{"compound": "NbMo6S8", "space_group": "R-3", "method": "r²SCAN", "formation energy per atom [eV per atom]": -0.77}
{"compound": "TiHfSbSe6", "space_group": "#2", "method": "r2SCAN+rVV10", "crystal density [g cm⁻³]": 5.92, "energy above the convex hull of competing phases [meV per atom]": 63, "cohesive energy of the solid [eV per atom]": 4.37}
{"compound": "NbScO3", "space_group": "#59", "method": "r²SCAN", "calculated smallest direct gap [eV]": 1.57}
{"compound": "Cs3GeTeS3", "space_group": "#12", "method": "r²SCAN", "crystal density [g cm⁻³]": 3.43, "cohesive energy of the solid [eV per atom]": 3.22}
{"compound": "FeNiCuS4", "space_group": "#74", "method": "r2SCAN+rVV10", "volume [Å3/atom]": 15.2}
{"compound": "CoCuO2", "space_group": "#29", "method": "r2SCAN+U", "maximum local magnetic moment [μ_B]": 2.73, "Js [T]": 0.01, "absolute value of the spin polarization at EF [%]": 71, "energetic preference for ferromagnetism over the lowest-lying alternative ordering [meV per magnetic atom]": -132}
{"compound": "Zn3O2Se", "space_group": "#9", "method": "r2SCAN+rVV10", "volume [Å3/atom]": 14.5}
{"compound": "InRuCa3P4", "space_group": "#11", "method": "r²SCAN", "calculated band-gap energy [eV]": 0.00}
{"compound": "PdScAs", "space_group": "#216", "method": "r²SCAN", "volume [Å3/atom]": 18.9}
{"compound": "GeTa2O7", "space_group": "#8", "method": "r2SCAN+rVV10", "magnetic moment [Bohr magnetons per atom]": 0.00}
{"compound": "GeTeS4", "space_group": "#5", "method": "r2SCAN+rVV10", "magnetic moment [Bohr magnetons per atom]": 0.00}
{"compound": "ScCsGeS4", "space_group": "#23", "method": "G0W0 with the Bethe-Salpeter equation (from r2SCAN)", "calculated optical band gap (G0W0-BSE) [eV]": 3.56, "lowest direct exciton energy (G0W0+BSE) [eV]": 3.56, "calculated binding energy of the exciton associated with the optical gap [eV]": 1.21}
{"compound": "SrYSnSb3", "space_group": "P4mm", "method": "r²SCAN", "formation energy per atom [eV per atom]": -0.69}
{"compound": "V6Al7LaO18(5-3-22) surface", "space_group": "#148", "method": "r²SCAN", "valence band maximum below the vacuum level [eV]": 2.28}
{"compound": "γ-molybdenum monocarbide", "space_group": "#187", "method": "r²SCAN", "modulus of rigidity [GPa]": 254.1, "elastic modulus [GPa]": 618}
{"compound": "Ni6PbO8", "space_group": "#225", "method": "r2SCAN+U", "bulk modulus [GPa]": 163}